O interstitial defect in the vicinity of the monoclinic HfO2(001)/a-SiO2 interface, 0.3 Å into the monoclinic HfO2 from interface 2, bonded to 2 Si at charge +2, bonded to 2 Si at charge -2; r2SCAN (remark: one site in one model; the defect moves or rebonds away from this site; the same calculation in HSE06 missed its lab check); Et − EV (0/-2, m-HfO2) 1.65 eV